DFT results

| Compound | Space group | System | Functional | Remark | Surface energy σ [J/m^2] | observed |
|---|---|---|---|---|---|---|
| triclinic Zr₃TeO₈(1̄11) slab | P1, #1 | - | r2SCAN | - | 0.87 | - |
| cubic double perovskite Ba₂ScTaO₆(210) slab | - | - | r2SCAN | - | 1.39 | - |
| tetragonal SiTe₄O₄F₂₀(301) slab | I4̄, #82 | - | r2SCAN+rVV10 | - | 0.10 | - |
| monoclinic Rb₄NaTiWO₃F₉(111̄) slab | Pm, #6 | - | r2SCAN | - | 0.26 | - |
| trigonal Y₂RuTe₂(101̄2) slab | P3̄m1, #164 | - | r2SCAN+rVV10 | - | 0.26 | - |
| triclinic Zr₆RuO(11̄0) slab | P1̄, #2 | - | r2SCAN | - | 1.85 | - |
| monoclinic Cu₁₆Cd₈RuSi₇Te₈S₂₄(110) slab | Cm, #8 | - | r2SCAN | - | 0.43 | - |
| tetragonal K₅(CN₂)₂Br(001) slab | I4/mmm, #139 | - | r2SCAN+rVV10 | - | 0.47 | - |
| zincblende InP(331) slab | F4̄3m, #216 | - | r2SCAN+rVV10 | may be polar | 1.11 | InP (F-43m): surface energy 0.86 J/m² (single crystal, (110) face, indentation bend fracture) |
| Cu3Ge2Nb2O12 | C2/m | (31-2) surface | r2SCAN+U | may be polar | 1.23 | - |
| La4Cu2Te3 | C2/m | (112) surface | r2SCAN | - | 0.62 | - |
| orthorhombic TiTa₂Co₂CuInSn₂(141) slab | Imm2, #44 | without spin polarization | r2SCAN | may be polar | 2.20 | - |
| orthorhombic BaSrSn(100) slab | Pnma, #62 | - | PBEsol | - | 0.54 | - |
| CdGa2SiP4 | Pmn21 | (110) surface | r2SCAN+rVV10 | - | 0.80 | - |
| monoclinic TiW₂O₆(011) slab | P2₁/c, #14 | - | r2SCAN | - | 1.54 | - |
| monoclinic CsGaC₉SbTe(001) slab | Cm, #8 | - | r2SCAN+rVV10 | - | 0.13 | - |